First-principles data

tetragonal MoSi2(110)/graphene-bilayer coincidence interface with Cl replacing Mo, one solute atom per 0.71 nm², matched at 4:13 surface cells, rotated by 13.9°, graphene strained by 2.1% and 1.8%
functional: r²SCAN+rVV10
remark: not checked against measurements; an idealized interface, with no sites tried inside the graphene; the solute relaxes over 1 Å off that site
lowest segregation energy, referenced to a substitutional site in bulk MoSi2 (negative values favour segregation): -5.45 eV

substitutional B on an Si site at the coincidence interface between tetragonal MoSi2(110) and Si-terminated cubic 3C-SiC(111), substituting on the most compressed Si site, one solute atom per 0.71 nm², matched at 4:9 surface cells, rotated by 0.1°, SiC strained by -2% and -2.3%
functional: r2SCAN
remark: not checked against measurements; an idealized interface, with no sites tried inside the SiC
solute binding energy relative to a substitutional site in bulk MoSi2, negative if bound: 0.15 eV